TiTaPt4Zn2 (space group P4/mmm) by DFT (r2SCAN) -> bulk modulus K 223 GPa
sodium lanthanum oxide NaLa₃O₄ (space group Pm3̄m) by DFT (r2SCAN) -> bulk modulus K 124 GPa
Ag2 As1 O10 P1 Ti2 (space group Pna2₁) by r2SCAN+rVV10 -> bulk modulus K 73 GPa
Au2 Ge1 S4 Zn1 (space group P4̄) by DFT (r2SCAN) -> bulk modulus K 9 GPa
AlTi4N5 (space group R-3m) by DFT-LDA -> bulk modulus K 309 GPa
lutetium bismuth oxide LuBiO₃ (space group R3c) by DFT (r2SCAN) -> bulk modulus K 59 GPa
Al5 Cr1 Cu2 Mn4 Si6 (space group P4mm) by DFT (r2SCAN) -> bulk modulus K 173 GPa
BeMoO4 (space group F-43m) by DFT (PBEsol) -> bulk modulus K 85 GPa
intermetallic SrZn₅ (space group P6/mmm) by DFT (r2SCAN) -> bulk modulus K 65 GPa
titanium oxide TiO (space group P6₃/mmc) by r2SCAN+U -> bulk modulus K 160 GPa
Er2CoB6 (space group P4/mbm) by DFT (r2SCAN) -> bulk modulus K 190 GPa
sodium scandium indium telluride Na₂ScIn₃Te₆ (space group R3̄m) by r2SCAN+rVV10 -> bulk modulus K 39 GPa
CuZn3C2 (space group P3m1) by DFT (r2SCAN) -> bulk modulus K 70 GPa
lithium strontium niobium phosphide Li₃Sr₂NbP₄ (space group P3̄m1) by DFT (r2SCAN) -> bulk modulus K 46 GPa
Ca8 Cr3 O24 Rh1 V4 (space group P1̄) by r2SCAN+U -> bulk modulus K 188 GPa
terbium copper telluride TbCuTe₂ (space group P3m1) by r2SCAN+rVV10 -> bulk modulus K 58 GPa
rhodium telluride Rh₂Te₅ (space group P1̄) by r2SCAN+rVV10 -> bulk modulus K 73 GPa
ordered HgAs₀.₅P₁.₅ (space group Pc) by r2SCAN+rVV10 -> bulk modulus K 61 GPa
In3Ga2Al5Sb8As2 (space group P1) by DFT (r2SCAN) -> bulk modulus K 55 GPa
Se4 Si1 (space group P4̄) by r2SCAN+rVV10 -> bulk modulus K 21 GPa
aluminum tungsten nitride Al₁₂W₅N₁₃ (space group I4̄m2) by DFT (r2SCAN) -> bulk modulus K 231 GPa
potassium indium telluride KInTe₂ (space group I4/mcm) by r2SCAN+rVV10 -> bulk modulus K 22 GPa
wurtzite-derived Zn₃WN₄ by DFT (r2SCAN) -> bulk modulus K 162 GPa
As1 Cs1 Ga2 O9 Rb1 Ta1 (space group P2₁2₁2₁) by DFT (r2SCAN) -> bulk modulus K 38 GPa